DFT results

PET-OMAD-S (machine-learned potential) gives LaAlSeS (Pm) (-1.6% biaxial strain in the (001) plane) a lowest q = 0 optical phonon frequency ν_opt (minus sign if imaginary) of 106.3 cm^-1.